DFT results

Within PBEsol on HSE06 geometries, a Pd dopant on an Al site in aluminium nitride (AlN) (charge 0, spin 3/2, about C3v symmetry, nucleus: Al with 4 N at 1.87 to 1.90 Å, 3.11 Å from the atom with the most spin, mean of 3 alike) (remark: the isotropic part lacks core polarization) is found to have an isotropic ²⁷Al HFCC of 0.26 MHz and an axial part b of the aluminum-27 hyperfine interaction (A∥ = A_iso + 2b) of 0.50 MHz.
Within DD-PBE0 on HSE06 geometries, a defect pair of a Mg dopant on an Al site and an Al vacancy defect in θ-aluminum(III) oxide (#12) (charge -1, spin 3/2, on the Al site with 4 O at a mean 1.77 Å and the Al site with 6 O at a mean 1.93 Å, about Cs symmetry, nucleus: Al with 6 O at 1.80 to 1.99 Å, part of the defect, 6.25 Å from the atom with the most spin) (remark: the ground state is unsure; the isotropic part lacks core polarization) is found to have an isotropic ²⁷Al HFCC of -4.91 MHz and an axial part b of the aluminum-27 hyperfine interaction (A∥ = A_iso + 2b) of 0.26 MHz.